Simulation summary

crystal  symmetry  theory  result
monoclinic La2PtSn3  Cm  r2SCAN  unscreened plasma energy of the conduction electrons 1.75 eV; minimum principal-axis bare plasma energy ħω_p,min 1.64 eV; energy of the lowest plasmon mode 12.89 eV; fraction of incident sunlight absorbed by an opaque specimen 43 %; visible light transmittance of a 10 nm film 23 %; width of the hyperbolic region 0.00 eV
orthorhombic CH4N2S  Pmc21  r2SCAN+rVV10 shifted to the HSE06 gap  n_∞ 1.80; high-frequency dielectric constant 3.23; n at 589 nm 1.84; long-wavelength refractive-index anisotropy 0.204; optical anisotropy Δn (589 nm) 0.227; Abbe number V_d 26
rhombohedral Li8YO6  R-3  HSE06  highest O on-site moment magnitude within atom-centered spheres 0.16 Bohr magnetons
Sr2Ir2Ge  C2/c  r2SCAN  ε_2^inter(3 eV) 13; ε_2^inter(5 eV) 6.1